First-principles data

1. pair of neutral Ba and Bi atoms in vacuum, lowest electronic state found, head-on collision, by centre-of-mass energy: scalar-relativistic LDA (remark: not checked against measurements; lacks spin-orbit coupling, which matters here) distance of closest approach (at 1 eV) 2.298 Å, distance of closest approach (at 3 eV) 2.184 Å, distance of closest approach (at 10 eV) 1.962 Å, distance of closest approach (at 30 eV) 1.684 Å, distance of closest approach (at 100 eV) 1.353 Å